Computed values

crystal, symmetry, method, average distance between Se and its 2 nearest neighbours [angstrom], average distance between Te and its 2 nearest neighbours [angstrom]
K4Pb2S2TeSe, No. 6, r2SCAN, 2.896, 3.073